Calculated properties

At the r²SCAN level, KBe2H5 (C2) shows an average electron effective mass of 0.74 m₀. According to r²SCAN, Ca2AlSi3 (Imm2) has a plasma frequency of 4.17 eV, a √⟨v_F²⟩ of 7.04 ×10⁵ m/s, an electrical resistivity times electron MFP of 20.6 ×10⁻¹⁶ Ω m², a smallest principal plasma frequency of 3.26 eV, a maximum plasma frequency of 5.42 eV and a ρ_0λ along the best axis of 12.3 ×10⁻¹⁶ Ω m². At the r2SCAN+U level, MnCrNbO6 (P42nm) shows a volume of 10 Å³/atom. According to r2SCAN+rVV10, C7H2Cl3N (P21/c) has an average electron effective mass of 6.20 m₀. At the r²SCAN level, Ce2ThN3 (P-3m1) shows a theoretical band gap including spin-orbit coupling of 0.00 eV. According to HSE, Sr3Th2PuN6 (C2/m) has a theoretical E_gap of 1.4 eV. According to r²SCAN, Mg6RhPd5 (Cmmm) has a real part of the dielectric function at 633 nm of -9.4 and an absorptive part ε_2 of the complex permittivity for 633 nm light of 13. At the r2SCAN+rVV10 level, LaInBi2 (P4/mmm) shows a zz component of the La electric-field-gradient tensor in its principal axis system of -3.94 ×10²¹ V/m², an asymmetry parameter of the electric field gradient at La of 0.00, an unsigned quadrupole coupling constant (QCC) of La of 19.6 MHz, a highest pure quadrupole resonance frequency of lanthanum of 4.21 MHz, a zz component of the In electric-field-gradient tensor in its principal axis system of 6.85 ×10²¹ V/m² and an asymmetry parameter of the electric field gradient at In of 0.00.